According to DFT-LDA, a two-dimensional (2D) nanosheet of SbGaTe3 (space group P21/m, #11) (1-layer) has an ionization energy of 5.0 eV.
According to HSE06 hybrid DFT, Cs2AgGaCl6 (cesium silver gallium chloride) (space group Fm-3m, #225) has a volume of 28 Å³ per atom.
According to LAK, GaBiV2O8 (space group P-1) (remark: doubtful: it includes the strain energy of another functional's geometry) has a formation energy of -2.3 eV per atom.
According to r2SCAN meta-GGA, Cd replacing Si in zirconium silicate (ZrSiO4) (space group I41/amd, #141) (1 out of 6) has a substitution energy of 11.5 eV.
According to HSE06 hybrid DFT, the Rb2PdBr4Cl2 (101) surface (space group I4/mmm, #139) (17.6 Å slab) has an ionization energy of 6.9 eV.
According to vdW-DF-C09, the (010) surface of Ti3Ir2CuGaAl2 (space group Amm2) (12.4 Å film) has a density of states within about 0.2 eV of the Fermi level of 0.704 states/eV per atom.
According to HSE12s, V substituting for Ti in CaTi2O4 (space group Cmcm) (1 in 12) has a net spin moment of the cell of 1 μB and a largest spin moment on one atom of 2.238 μB.
According to DFT (PBEsol), a (100)-cut slab of Ru-Al compound RuAl8 (parent-cubic {110} orientation, thickness of about 13 Å, with replacement of the outermost aluminum by titanium) has a work function of 3.6 eV.